DFT results

C8Ge3Mo6Ti2V2Zn(001) (space group Cm)
functional: r²SCAN
F adsorption energy (r2SCAN): -0.46 eV

ordered Hf0.5Zr0.5C(10-14) (space group R-3m), slab: large
functional: r²SCAN
F adsorption energy (r2SCAN): -0.91 eV